Crystal & Symmetry & Method & Nearest neighbours (Mg–O) [Å] & Nearest neighbours (Zr–O) [Å] & Nearest neighbours (Y–O) [Å] \\
\hline
Y$_{2}$MgZrO$_{6}$ & P2$_{1}$/c & DFT (r2SCAN) & 2.07 & 2.07 & 2.23 \\